Calculated properties

Q: What does HISS give for F at an interstitial site in low-density amorphous InGaZnO4, ρ = 4.75 g cm⁻³ (site where it relaxes to a fluoride ion in charge state -1, F coordinated to two In atoms at 2.26 and 2.28 Å, EF at the CBM, relative to ½F2) (remark: a learned potential made the glass; not checked against measurements; one site in one model)?
A: The formation energy in charge state -1 is -4.02 eV.